Computed values

vdW-DF gives ordered ScTe0.5S0.5 in R3m, #160 ((11-20)-plane biaxial strain: -2%) (remark: doubtful: the average over energy may be far from the value at the Fermi level itself, and can even change the other way) a density of states within about 0.2 eV of the Fermi level of 0.252 states/eV per atom.
DFT-PBEsol predicts that Hf3CN2 in Immm, #71 has a density of states within about 0.2 eV of the Fermi level of 0.257 states/eV per atom, a shear modulus (Hill average) of 187.3 GPa, a Young's modulus (Hill average) of 456.9 GPa, a Poisson's ratio (Hill average) of 0.220, a longitudinal speed of sound in a polycrystal of 6.187 km/s and a transverse speed of sound in a polycrystal of 3.708 km/s.
r2SCAN+rVV10 gives TaTiSi in P-62m, #189 a density of states within about 0.2 eV of the Fermi level of 0.759 states/eV per atom.
DFT (LDA) gives CsZn4BiAs2 in P4/mmm (at 2 GPa) a density of states within about 0.2 eV of the Fermi level of 0.137 states/eV per atom.
DFT (r2SCAN) predicts that SrCu2Ge2 in I4/mmm, #139 has a density of states within about 0.2 eV of the Fermi level of 0.308 states/eV per atom, a Drude plasma energy (mean over directions) of 5.860 eV, a Drude plasma energy (in the basal plane) of 5.343 eV, a Drude plasma energy (along c) of 6.776 eV, a resistivity times mean free path, ρλ (mean over directions) of 12.92 10⁻¹⁶ Ω m² and a resistivity times mean free path, ρλ (in the basal plane) of 14.81 10⁻¹⁶ Ω m².
DFT-PBEsol predicts that Ti2Cr in Cmcm (+1.2% uniaxial strain along [010]) has a density of states within about 0.2 eV of the Fermi level of 1.464 states/eV per atom, an energy relative to the unstrained cell of 1.004 meV/atom and a uniaxial stress, positive in tension of 1.331 GPa.
DFT-PBEsol gives WN in P-62m a density of states within about 0.2 eV of the Fermi level of 0.812 states/eV per atom, a Drude plasma energy (mean over directions) of 5.268 eV, a Drude plasma energy (in the basal plane) of 5.210 eV, a Drude plasma energy (along c) of 5.381 eV, a resistivity times mean free path, ρλ (mean over directions) of 7.257 10⁻¹⁶ Ω m² and a resistivity times mean free path, ρλ (in the basal plane) of 8.093 10⁻¹⁶ Ω m².
PBEsol+SOC gives BaAu2 in P6/mmm, #191 (remark: doubtful) a density of states within about 0.2 eV of the Fermi level of 0.407 states/eV per atom and a mean Fermi velocity of 5.471 10⁵ m/s.
DFT (LDA) predicts that Pt2CdGa in P4/mmm, #123 has a density of states within about 0.2 eV of the Fermi level of 0.267 states/eV per atom.
mBEEF gives CuSc2ZrO in P4/mmm a density of states within about 0.2 eV of the Fermi level of 0.514 states/eV per atom.
DFT (r2SCAN) gives MoIr in P4/mmm, #123 a density of states within about 0.2 eV of the Fermi level of 0.472 states/eV per atom, a mean Fermi velocity of 7.738 10⁵ m/s, a Drude plasma energy (mean over directions) of 7.572 eV, a Drude plasma energy (in the basal plane) of 7.818 eV, a Drude plasma energy (along c) of 7.056 eV and a resistivity times mean free path, ρλ (mean over directions) of 7.576 10⁻¹⁶ Ω m².
MS2 gives BaAuIn3 in I4mm, #107 ((110) plane strained biaxially by +2%, remaining dimensions unchanged) a density of states within about 0.2 eV of the Fermi level of 0.411 states/eV per atom.
v2-sregTM predicts that Fe3GaAl2 in P4/mmm, #123 ((001) plane strained biaxially by -3.6%, remaining dimensions unchanged) has a density of states within about 0.2 eV of the Fermi level of 0.984 states/eV per atom, a spin polarisation near the Fermi level of -73.27 % and a largest spin moment on one atom of 0.697 μB.
hybrid DFT (HSE06) predicts that Au4Pd3 in I4/mmm, #139 (same cell size and shape as Au4Cu3) has a density of states within about 0.2 eV of the Fermi level of 0.358 states/eV per atom.
BLYP gives CdPdAu6 in I4/mmm (remark: doubtful) a density of states within about 0.2 eV of the Fermi level of 0.325 states/eV per atom.
r2SCAN+SOC predicts that L12 VNi3 has a density of states within about 0.2 eV of the Fermi level of 1.024 states/eV per atom, a largest spin moment on one atom of 1.134 μB and a largest orbital moment on one atom, in size of 0.015 μB.